crystal  symmetry  case  method  result  experimental value
Cs$_2$MgGeS$_4$  I-42m  -  TASK  calculated minimum direct energy gap 4.169 eV  -
ZnHg$_2$S$_2$Se  C2  -  rev-vdW-DF2  calculated minimum direct energy gap 0.869 eV  -
Fr$_3$YLu$_2$S$_6$  C2/m  at 4 GPa  r2SCAN meta-GGA  calculated minimum direct energy gap 2.726 eV  -
Y$_2$S$_2$Te  I4/mmm  on the lattice of Bi2S2Te  HSE06 hybrid DFT  calculated minimum direct energy gap 1.234 eV; median of the energy distribution of optical transitions 4.438 eV  -
ZnTeSe$_2$  C2/m  on the lattice of HgTeSe2  sX-LDA  calculated minimum direct energy gap 0.402 eV  -
C6F4I2  P21/c  at 0.5 GPa  r2SCAN+D3(BJ)  calculated minimum direct energy gap 3.239 eV  -
GeSiCSn  I212121  +2% uniaxial strain along [010]  GW (G0W0@r2SCAN)  calculated minimum direct energy gap 1.350 eV  -
demicheleite-(Cl) (BiSCl)  Pnma  -  PBE0@PBE  calculated minimum direct energy gap 3.288 eV  band gap 1.89 eV (SbSI type)
perovskite KZnF$_3$  -  -1.2% biaxial strain in the (110) plane  GW (G0W0@PBE)  calculated minimum direct energy gap 9.140 eV  -
P$_2$S$_3$  Pnma  -  HSE06+D3(BJ)  calculated minimum direct energy gap 1.559 eV; median of the energy distribution of optical transitions 4.057 eV  -
LiKSO$_4$  I-4  -  HSE06 hybrid DFT  calculated minimum direct energy gap 7.150 eV  -
SrMgZnF$_6$  P312  +0.5% biaxial strain in the (0001) plane  AM05  calculated minimum direct energy gap 5.469 eV  -